Q: What does HSEsol give for Ta on Hf's site next to Y on Hf's site in monoclinic HfO2 [P21/c] (in its lowest form at each charge) (remark: the supercell may bias an open shell's anisotropy; not checked against measurements)?
A: The slope of the formation energy with tensile biaxial strain in the (001) plane (charge +1, Fermi level at the valence band top) is -59 meV/% and the slope of the formation energy with tensile strain under uniaxial stress along [100] (charge +1, Fermi level at the valence band top) is -2 meV/%.